Compound  Space group  Case  Functional  Frequency below which heat is carried in 100 nm grains (50%) [cm-1]  Frequency below which heat is carried in 100 nm grains (90%) [cm-1]
orthorhombic RbBi$_3$S$_5$  Pnma  at a temperature of 300 K  r2SCAN+rVV10  33  145
ZnBe2Te3  Cc  at 600 K  r2SCAN meta-GGA  61  123